Computed values

FNa₂O₃P (P2₁2₁2₁) by DFT (r2SCAN) → ∂E_g/∂p 87.4 meV/GPa, computed volume deformation potential of the band gap a_V -3.85 eV, computed dE_g^dir/d ln V -3.78 eV, modulus of hydrostatic compression 44.1 GPa